Computed values

Formula & Space group & Theory & Flat-lens zone efficiency at λ = 633 nm [%] \\
\hline
Hg$_{6}$O$_{24}$PbSrTi$_{8}$ & No. 146 & Meep, on r²SCAN with the gap of HSE06 & 59 \\
Cd$_{3}$P$_{2}$S$_{2}$Si & No. 115 & Meep, on r²SCAN with the gap of HSE06 & 52 \\
BiLaO$_{2}$S & No. 63 & Meep, on r²SCAN with the gap of HSE06 & 67 \\
spinel CdIn$_{2}$S$_{4}$ & - & Meep, on r²SCAN with the gap of HSE06 & 67 \\